Simulation summary

We ran DFT (PBEsol) on the (100) surface of Ag3PTe4 (space group Pmn2_1) (t_film = 8.6 Å) and found that its electron affinity is 3.77 eV. When HfO2 (phase not stated) is measured, the electron affinity is 2.7 eV. We ran TASK on the (100) surface of HfO2 (space group Pbcn) (t_film = 9.8 Å) and found that its electron affinity is 1.82 eV. We ran HSE06 hybrid DFT on the (11-20) surface of Ca2SnTe3 (space group P-3m1) (8.9 Å film) and found that its electron affinity is 2.82 eV. We ran HSE12s+SOC on the (11-20) surface of CaHgBr2 (space group R-3m) (t_film = 6.2 Å) and found that its electron affinity is 2.12 eV. When the (100) surface of YAgSe2 (space group P-42_1m) (t_film = 16.6 Å) is calculated with r2SCAN meta-GGA, the electron affinity is 4.48 eV. When the (11-20) surface of TiSi2C3 (space group P3m1) (t_film = 6.3 Å) is calculated with DFT (PBEsol), the electron affinity is 3.96 eV. When the (100) surface of SrZnOTe (space group Cmc2_1) (t_film = 6.4 Å) is calculated with HSE06 hybrid DFT, the electron affinity is 2.25 eV. We ran DFT (PBEsol) on a (110)-cut slab of CsSnS3 (t ≈ 7 Å, outermost S atoms replaced with O) and found that its electron affinity is 2.70 eV. When the (001) surface of CaV2O6 (space group C2/c) (t_film = 8.3 Å) is calculated with HISS, the electron affinity is 3.62 eV. When the (110) surface of Mg2ZnN2 (space group I4/mmm) (t_film = 13.3 Å) is calculated with r2SCAN+D3(BJ)-ATM, the electron affinity is 3.30 eV. When the (111) surface of vacancy-ordered double perovskite Cs2HfBr6 (space group Fm-3m) (t_film = 18.7 Å) is calculated with DFT-LDA, the electron affinity is 3.19 eV. We ran MS1 on a 2D sheet of Bi2In2Sb2Te9 (space group Cm) (2 ML) (remark: doubtful) and found that its electron affinity is 4.85 eV.